Simulation summary

Q: What does r2SCAN+rVV10 give for the etch step *RuCl3 + *Cl → RuCl4(g) (the Ru is an adatom, and takes Cl from the terrace) on Ru(0001) with 1.0 Cl/nm² on the terrace (1.01 nm² slab cell) (remark: not checked against measurements; a structure isn't fully relaxed; the open-shell product is less sure)?
A: The desorption energy of the gas-phase product from its most stable adsorbed configuration found is 6.67 eV.

Task: estimate the r2SCAN+rVV10 result for scandium-doped wurtzite Zn0.67Mg0.33O (4.17% of the cation sites) with 2.08% compensating cation vacancies (σ = 0, monodomain, single SQS configuration, Zn29Mg16Sc2O48).
Answer: clamped-ion elastic constant C33 275 GPa

Task: estimate the PBEsol result for the 180° polarization domain wall on the (100) plane of orthorhombic Zr0.75Hf0.25O2 (space group No. 29, Pca2_1) (with the tetragonal pattern kept and the polar layers shifted by half a cell, cations ordered with one Hf in each 12-atom cell) (remark: not checked against measurements).
Answer: polarisation jump ΔP across the wall, oxygen not leaving its cation tetrahedron 108.9 μC/cm2

Q: What does LDA on rescaled PBEsol geometries give for the step (edge ∥ [010]) on the (100) surface (Al termination) of NiAl [Pm-3m] ((201) vicinal, 5.7 Å terraces, step height 1 layer, no reconstruction, 2nd-lowest-energy edge termination (PBEsol, midpoint μ), min. CN = 6 at Al, Al excess 0.5 atoms/period vs bulk + terraces) (remark: the same calculation in r2SCAN+rVV10 missed its lab check)?
A: The ledge energy per edge period with μ at the mean of its pure-element bounds is 698 meV, the E_step per unit length (μ midway between the pure-element limits) is 246.0 meV/Å, the step energy per repeat unit under Ni-rich conditions (Δμ_Ni = 0 relative to elemental Ni) is 1053 meV and the step energy per repeat unit under Al-rich conditions (Δμ_Al = 0 relative to elemental Al) is 343 meV.

Task: estimate the r2SCAN on HSE06 geometries result for the F(i)–Pt(Si) complex in c-Si (charge 0, spin 1/2, about Cs symmetry, nucleus: F with 2 Si at 1.72 to 1.85 Å, part of the defect, 3.04 Å from the atom with the most spin) (remark: sensitive to the k-mesh).
Answer: atomic spin population (Voronoi partitioning) 0.003 electrons

Q: What does harmonic transition-state theory on optB88-vdW//rev-vdW-DF2 give for the decomposition SiF2N(CH3)2* → SiFN(CH3)2* + F* over Si-terminated IrSi(011), indexed with b < a < c (remark: the same calculation in rev-vdW-DF2 missed its lab check on barriers)?
A: The base-10 logarithm of the forward reaction rate constant in s⁻¹ at 200 °C is 5.4, the base-10 logarithm of the forward reaction rate constant in s⁻¹ at 300 °C is 6.7, the base-10 logarithm of the forward reaction rate constant in s⁻¹ at 400 °C is 7.6 and the log10 of the reverse rate constant in s⁻¹ at 300 °C, per site at unit coverages is 4.9.

Task: estimate the optB88-vdW//rev-vdW-DF2 result for RuH2(PF3)2(a) → RuH2(PF3)(a) + PF3(a) on the (110) face of CsCl-prototype RuSi terminated by both Ru and Si (remark: this method puts whole depositions too far uphill).
Answer: energy change of the surface reaction, each species adsorbed on its own 0.02 eV

Q: What does r2SCAN+rVV10 give for the reaction H2O(g) → O(surface) + H2(g) on initially bare RuAl(110), after adsorbing 4.0 O per nm² (1.00 nm² cell) (remark: this method missed its lab check; r2SCAN+rVV10's magnetism here may be an artefact; this coverage is unstable against its neighbours, or a lower structure was missed)?
A: The mean reaction energy between zero coverage and this coverage is -0.81 eV.